Crystal  Space group  Case  Method  Remark  Result
Ga3Ge2  P4/mbm  on the lattice of Hf3Ge2  DFT-r2SCAN  doubtful  mean density of states in a window of roughly ±0.2 eV centred on E_F 0.462 states/eV per atom
WPCl  P-6m2, #187  -  PBE+D3(BJ)  -  mean density of states in a window of roughly ±0.2 eV centred on E_F 0.638 states/eV per atom
ordered InTe0.5Se0.5  P4/mmm, #123  -  DFT (LDA)  doubtful  mean density of states in a window of roughly ±0.2 eV centred on E_F 0.557 states/eV per atom; average band velocity magnitude at E_F 6.128 10⁵ m/s
lithium antimonide (LiSb2)  Cmcm, #63  -0.75% biaxial strain in the (100) plane  DFT-PBEsol  -  mean density of states in a window of roughly ±0.2 eV centred on E_F 0.385 states/eV per atom
ordered Ta0.5Nb0.5N  Pmma, #51  +1% uniaxial strain along [010]  RPBE  -  mean density of states in a window of roughly ±0.2 eV centred on E_F 0.192 states/eV per atom; strain energy 1.533 meV per atom; σ_uniaxial (tensile > 0) 4.742 GPa
hexagonal close-packed Y  -  -  revPBE  -  mean density of states in a window of roughly ±0.2 eV centred on E_F 2.009 states/eV per atom; intraband plasma frequency ω_p (isotropic average) 3.866 eV; intraband plasma frequency ω_p (E ∥ ab) 3.242 eV; free-carrier plasma energy in the c direction 4.880 eV; ρ × λ (directional average) 10.54 10⁻¹⁶ Ω m²; ρλ perpendicular to the c-axis 15.27 10⁻¹⁶ Ω m²
tantalum sulfide (TaS2)  -  two-dimensional structure, -1.6% biaxial strain in its plane  DFT-PBE  -  mean density of states in a window of roughly ±0.2 eV centred on E_F 0.735 states/eV per atom; strain energy 8.386 meV per atom; avg. in-plane σ_2D (tension > 0) -2.678 N/m
TaCr3CN3  P3m1, #156  -  DFT (LDA)  -  mean density of states in a window of roughly ±0.2 eV centred on E_F 0.417 states/eV per atom